First-principles data

Compound; Space group; Functional; Density of states at the Fermi level [per eV per atom]
Pt3Sc5; P4/ncc, #130; r2SCAN; 0.81
Ga2Ni3Ti; P-3m1, #164; r2SCAN; 0.60
Sc8CoSn2; Immm; r2SCAN; 0.89
ZnCu3Pd; C2/m, #12; r2SCAN; 0.30
α-PbMgNa2; -; r2SCAN; 0.016
Ga2ZnCu5; P4/mmm, #123; r2SCAN; 0.23
RuPt; R-3m; r2SCAN; 0.86
VSiAs; P4/nmm; r2SCAN; 0.16
FeNi3La4O12; P-1, #2; r2SCAN+U; 0.13
Ga4Cu3Y; P4/mmm, #123; r2SCAN; 0.37
MgTiZn2; Fm-3m; r2SCAN; 0.40
Y2GeSi; P2_1/m, #11; r2SCAN; 0.46
SnAl2Pd5Ca2; P4/mbm, #127; r2SCAN; 0.43
Ni2HfB2; I4/mmm, #139; r2SCAN; 0.50
CuPd2Y4; R-3m, #166; r2SCAN; 0.60
Pd9MnCr2; P4/mmm, #123; r2SCAN; 1.16
SnPt6Ni; P4/mmm, #123; r2SCAN; 0.86
IrRuSrGe2; I-4m2, #119; r2SCAN; 0.43
Co4MnY; F-43m, #216; r2SCAN; 1.11
SnGa12Mg3; P4/mmm, #123; r2SCAN; 0.35
PtCo3Zr2; R-3m, #166; r2SCAN; 0.80
Pd5LaP; P4/mmm, #123; r2SCAN; 0.38
La2Rh4Sn3Sb; P-4m2; r2SCAN; 0.55
InPt2Y5; I4/mcm, #140; r2SCAN; 0.99